{"compound": "orthorhombic PtNiCu2", "space_group": "Pmm2", "system": "(110) surface, 8.5 Å slab", "method": "PBEsol", "mean distance to the closest neighbouring atom [angstrom]": 2.515, "distance between the top and bottom atomic planes of the slab [angstrom]": 6.400, "shortest interatomic contact [angstrom]": 2.485}
{"compound": "monoclinic ZnSnO3 (zinc tin trioxide)", "space_group": "C2/m", "system": "(100) surface, 12.6 Å slab", "method": "PBE", "mean distance to the closest neighbouring atom [angstrom]": 1.985, "distance between the top and bottom atomic planes of the slab [angstrom]": 10.68, "shortest interatomic contact [angstrom]": 1.930}
{"compound": "tetragonal CoNiCu2", "space_group": "I-4m2", "system": "(100) surface, 3.5 Å slab", "method": "PBEsol", "mean distance to the closest neighbouring atom [angstrom]": 2.358, "distance between the top and bottom atomic planes of the slab [angstrom]": 2.171, "shortest interatomic contact [angstrom]": 2.291}
{"compound": "orthorhombic ThGe2 (thorium digermanide)", "space_group": "Cmcm", "system": "(001) surface, 7.9 Å slab", "method": "r²SCAN", "mean distance to the closest neighbouring atom [angstrom]": 2.720, "distance between the top and bottom atomic planes of the slab [angstrom]": 5.999, "shortest interatomic contact [angstrom]": 2.512}
{"compound": "rhombohedral MoRe", "space_group": "R-3m", "system": "(10-10) surface, 4.0 Å slab", "method": "PBE", "mean distance to the closest neighbouring atom [angstrom]": 2.551, "distance between the top and bottom atomic planes of the slab [angstrom]": 2.735, "shortest interatomic contact [angstrom]": 2.521}
{"compound": "orthorhombic TaNbO5", "space_group": "Pmn21", "system": "(100) surface, 9.6 Å slab", "method": "PBE", "mean distance to the closest neighbouring atom [angstrom]": 1.880, "distance between the top and bottom atomic planes of the slab [angstrom]": 8.683, "shortest interatomic contact [angstrom]": 1.787}
{"compound": "Be3CdS3Se", "space_group": "R3m", "system": "(11-20) surface, 3.6 Å film", "method": "PBEsol", "mean distance to the closest neighbouring atom [angstrom]": 2.079, "distance between the top and bottom atomic planes of the slab [angstrom]": 2.995, "shortest interatomic contact [angstrom]": 1.991}
{"compound": "orthorhombic-II zirconium oxide", "system": "(001) surface, 12.9 Å slab", "method": "PBEsol", "mean distance to the closest neighbouring atom [angstrom]": 2.081, "distance between the top and bottom atomic planes of the slab [angstrom]": 13.02, "shortest interatomic contact [angstrom]": 1.989}
{"compound": "niobium iron antimonide half-Heusler", "system": "(110) surface, 4.2 Å slab", "method": "PBE", "remark": "doubtful", "mean distance to the closest neighbouring atom [angstrom]": 2.354, "distance between the top and bottom atomic planes of the slab [angstrom]": 2.624, "shortest interatomic contact [angstrom]": 2.226}
{"compound": "Pt2GeSi", "space_group": "Pmn21", "system": "(100) surface, 3.6 Å film", "method": "PBEsol", "mean distance to the closest neighbouring atom [angstrom]": 2.431, "distance between the top and bottom atomic planes of the slab [angstrom]": 2.981, "shortest interatomic contact [angstrom]": 2.393}
{"compound": "PbPd2As2", "space_group": "P4/nmm", "system": "(100) surface, 8.8 Å film", "method": "PBE", "mean distance to the closest neighbouring atom [angstrom]": 2.628, "distance between the top and bottom atomic planes of the slab [angstrom]": 6.943, "shortest interatomic contact [angstrom]": 2.510}
{"compound": "hexagonal TaN (tantalum mononitride)", "space_group": "P-62m", "system": "(10-10) surface, 7.5 Å slab", "method": "PBEsol", "mean distance to the closest neighbouring atom [angstrom]": 2.078, "distance between the top and bottom atomic planes of the slab [angstrom]": 5.590, "shortest interatomic contact [angstrom]": 2.045}
{"compound": "trigonal Pb6S5Se", "space_group": "P-3m1", "system": "(10-10) surface, 3.7 Å slab", "method": "PBE", "mean distance to the closest neighbouring atom [angstrom]": 2.660, "distance between the top and bottom atomic planes of the slab [angstrom]": 3.099, "shortest interatomic contact [angstrom]": 2.547}
{"compound": "thortveitite-type indium pyrosilicate", "system": "(110) surface, 15.6 Å slab", "method": "PBEsol", "mean distance to the closest neighbouring atom [angstrom]": 1.723, "distance between the top and bottom atomic planes of the slab [angstrom]": 14.70, "shortest interatomic contact [angstrom]": 1.617}
{"compound": "rhombohedral WSSe", "space_group": "R3m", "system": "2D form, 2-layer", "method": "PBE+D3(BJ)", "mean distance to the closest neighbouring atom [angstrom]": 2.453, "separation of the outermost nuclei along the surface normal [angstrom]": 9.466, "mean layer spacing [angstrom]": 6.207}
{"compound": "orthorhombic ZrMoIr2Si2", "space_group": "Pmc21", "system": "(010) surface, 21.7 Å slab", "method": "PBEsol", "mean distance to the closest neighbouring atom [angstrom]": 2.468, "distance between the top and bottom atomic planes of the slab [angstrom]": 20.41, "shortest interatomic contact [angstrom]": 2.329}
{"compound": "SnGe3S2Se6", "system": "2D form", "method": "PBEsol", "mean distance to the closest neighbouring atom [angstrom]": 2.508, "separation of the outermost nuclei along the surface normal [angstrom]": 3.097, "a [angstrom]": 7.178, "unit-cell edge length b [angstrom]": 12.44, "mean bond length at the Sn site for 6-fold coordination [angstrom]": 2.628, "mean bond length at the Ge site for 6-fold coordination [angstrom]": 2.534}
{"compound": "cubic PbBi", "space_group": "Fm-3m", "system": "(001) surface, 6.4 Å slab", "method": "PBEsol", "mean distance to the closest neighbouring atom [angstrom]": 3.059, "distance between the top and bottom atomic planes of the slab [angstrom]": 3.843, "shortest interatomic contact [angstrom]": 3.059}
{"compound": "monoclinic Sc5InN6", "space_group": "C2/m", "system": "(100) surface, 20.5 Å slab", "method": "PBE", "mean distance to the closest neighbouring atom [angstrom]": 2.233, "distance between the top and bottom atomic planes of the slab [angstrom]": 18.34, "shortest interatomic contact [angstrom]": 2.202}
{"compound": "orthorhombic TiNiSi", "space_group": "Pnma", "system": "(010) surface, 5.4 Å slab", "method": "PBEsol", "mean distance to the closest neighbouring atom [angstrom]": 2.343, "distance between the top and bottom atomic planes of the slab [angstrom]": 3.967, "shortest interatomic contact [angstrom]": 2.249}
{"compound": "Cr2AsPS8", "system": "2D form", "method": "r²SCAN", "mean distance to the closest neighbouring atom [angstrom]": 2.155, "separation of the outermost nuclei along the surface normal [angstrom]": 3.696, "a [angstrom]": 7.305, "unit-cell edge length b [angstrom]": 11.08, "mean bond length at the P site for 4-fold coordination [angstrom]": 2.053, "mean bond length at the As site for 4-fold coordination [angstrom]": 2.177}
{"compound": "WMo2Si6", "space_group": "C222", "system": "(001) surface, 19.6 Å film", "method": "LDA", "mean distance to the closest neighbouring atom [angstrom]": 2.509, "distance between the top and bottom atomic planes of the slab [angstrom]": 17.56, "shortest interatomic contact [angstrom]": 2.418}
{"compound": "Ge4STe2Se", "system": "2D form", "method": "PBEsol", "mean distance to the closest neighbouring atom [angstrom]": 2.555, "separation of the outermost nuclei along the surface normal [angstrom]": 3.171, "a [angstrom]": 8.053, "unit-cell edge length b [angstrom]": 8.235, "mean bond length at the Se site for 3-fold coordination [angstrom]": 2.598, "mean bond length at the Te site for 3-fold coordination [angstrom]": 2.797}
{"compound": "trigonal CoNiAs2", "space_group": "P-3m1", "system": "(11-20) surface, 9.0 Å slab", "method": "PBE", "mean distance to the closest neighbouring atom [angstrom]": 2.332, "distance between the top and bottom atomic planes of the slab [angstrom]": 7.411, "shortest interatomic contact [angstrom]": 2.242}